- ThV2O6 (C2/m, No. 12): r2SCAN+U V–O nearest-neighbor distance 1.85 Å, Th–O nearest-neighbor distance 2.34 Å
- Pd2Pt9Cu (P4/mmm, No. 123): r²SCAN Pt–Cu nearest-neighbor distance 2.72 Å, shortest Pt–Pt bond length 2.72 Å, Pd–Pt nearest-neighbor distance 2.76 Å
- Sc2MnZn3 (P6_3/mmc, No. 194): r²SCAN shortest Zn–Zn bond length 2.58 Å, Mn–Zn nearest-neighbor distance 2.62 Å, Sc–Zn nearest-neighbor distance 3.04 Å
- Rb2Ag(BF4)F2 (P1, No. 1): r²SCAN B–F nearest-neighbor distance 1.40 Å, Ag–F nearest-neighbor distance 2.11 Å, Rb–F nearest-neighbor distance 2.76 Å
- MnPd3Pt4 (I4/mmm): r²SCAN Mn–Pt nearest-neighbor distance 2.75 Å, shortest Pd–Pd bond length 2.75 Å, Pd–Pt nearest-neighbor distance 2.75 Å
- InCr2Te4 (Fd-3m, No. 227): r2SCAN+rVV10 Cr–Te nearest-neighbor distance 2.78 Å, In–Te nearest-neighbor distance 2.83 Å
- BaAu4Al8Ge (P4mm, No. 99): r²SCAN Au–Al nearest-neighbor distance 2.58 Å, Al–Ge nearest-neighbor distance 2.67 Å, Ba–Ge nearest-neighbor distance 3.32 Å
- TaRh6Zn5 (Cmmm, No. 65): r²SCAN Rh–Zn nearest-neighbor distance 2.59 Å, Ta–Rh nearest-neighbor distance 2.61 Å
- LaZnIn (P63/mmc): r²SCAN La–Zn nearest-neighbor distance 2.98 Å, shortest In–In bond length 3.28 Å
- AuSe2 (Pma2): r²SCAN shortest Se–Se bond length 2.42 Å, Au–Se nearest-neighbor distance 2.47 Å
- ScZrAu2Zn2 (P-3m1, No. 164): r²SCAN Au–Zn nearest-neighbor distance 2.60 Å, Zr–Au nearest-neighbor distance 3.00 Å, Sc–Zn nearest-neighbor distance 3.01 Å
- hexagonal YbCu5 (P6/mmm): r²SCAN shortest Cu–Cu bond length 2.47 Å, Yb–Cu nearest-neighbor distance 2.89 Å
- KNi2(SeO4)2(OH)·H2O (Cm): r2SCAN+U H–O nearest-neighbor distance 0.97 Å, Se–O nearest-neighbor distance 1.62 Å, Ni–O nearest-neighbor distance 2.00 Å, K–O nearest-neighbor distance 2.71 Å
- Sc8CoGa3 (P6_3mc, No. 186): r²SCAN Sc–Co nearest-neighbor distance 2.49 Å, Sc–Ga nearest-neighbor distance 2.75 Å
- Sr2CuTaS5 (Cmc2_1, No. 36): r²SCAN Cu–S nearest-neighbor distance 2.26 Å, Ta–S nearest-neighbor distance 2.36 Å, Sr–S nearest-neighbor distance 2.88 Å
- Mn2VGa (P4/mmm, No. 123): r²SCAN Mn–V nearest-neighbor distance 2.62 Å, Mn–Ga nearest-neighbor distance 2.66 Å
- Tb3CrSe6 (Pnnm, No. 58): r²SCAN Cr–Se nearest-neighbor distance 2.48 Å, Tb–Se nearest-neighbor distance 2.85 Å
- RaSr2CoO5 (I4/mcm, No. 140): r2SCAN+U Co–O nearest-neighbor distance 1.79 Å, Sr–O nearest-neighbor distance 2.50 Å, Ra–O nearest-neighbor distance 2.85 Å
- C9H13EuN4O9 (P-1): r2SCAN+rVV10 Eu–O nearest-neighbor distance 2.33 Å
- LaYPd4In2 (P-6m2): r²SCAN Pd–In nearest-neighbor distance 2.76 Å, Y–Pd nearest-neighbor distance 2.94 Å, La–Pd nearest-neighbor distance 3.10 Å
- Ba6Sb2I3Br (C2/m): r2SCAN+rVV10 Ba–Sb nearest-neighbor distance 3.31 Å, Ba–Br nearest-neighbor distance 3.39 Å, Ba–I nearest-neighbor distance 3.56 Å
- CuZrF6 (I4/mmm, No. 139): r²SCAN Cu–F nearest-neighbor distance 1.92 Å, Zr–F nearest-neighbor distance 1.98 Å
- C12H10Cl3NO3S (P2_1/m, No. 11): r2SCAN+rVV10 H–N nearest-neighbor distance 1.04 Å, C–H nearest-neighbor distance 1.08 Å, shortest C–C bond length 1.39 Å, O–S nearest-neighbor distance 1.46 Å, C–Cl nearest-neighbor distance 1.73 Å
- Rh3Ga2Al2 (R-3m): r²SCAN Rh–Al nearest-neighbor distance 2.52 Å, Rh–Ga nearest-neighbor distance 2.52 Å
- Ca6MgAl (I4/mmm, No. 139): r²SCAN Ca–Al nearest-neighbor distance 3.32 Å, Ca–Mg nearest-neighbor distance 3.32 Å, shortest Ca–Ca bond length 3.82 Å
- ScZrCS (P-6m2, No. 187): r²SCAN Zr–C nearest-neighbor distance 2.31 Å, Sc–C nearest-neighbor distance 2.36 Å, Sc–S nearest-neighbor distance 2.64 Å, Zr–S nearest-neighbor distance 2.70 Å
- MgPd14Sn (P4/mmm, No. 123): r²SCAN Mg–Pd nearest-neighbor distance 2.77 Å, shortest Pd–Pd bond length 2.78 Å, Pd–Sn nearest-neighbor distance 2.78 Å
- LaMgInSe3 (Cmcm): r2SCAN+rVV10 Mg–Se nearest-neighbor distance 2.53 Å, La–Se nearest-neighbor distance 3.00 Å, In–Se nearest-neighbor distance 3.36 Å
- MgTaMn4 (F-43m, No. 216): r²SCAN shortest Mn–Mn bond length 2.46 Å, Mg–Mn nearest-neighbor distance 2.89 Å, Ta–Mn nearest-neighbor distance 2.90 Å
- Pd3Cu4Au2 (C2/m, No. 12): r²SCAN shortest Cu–Cu bond length 2.61 Å, Pd–Cu nearest-neighbor distance 2.61 Å, Cu–Au nearest-neighbor distance 2.63 Å
- PrCo2As2 (I4/mmm, No. 139): r²SCAN Co–As nearest-neighbor distance 2.33 Å, Pr–As nearest-neighbor distance 3.19 Å
- K2AcBiS4 (P2/m, No. 10): r2SCAN+rVV10 Bi–S nearest-neighbor distance 2.86 Å, Ac–S nearest-neighbor distance 2.97 Å, K–S nearest-neighbor distance 3.17 Å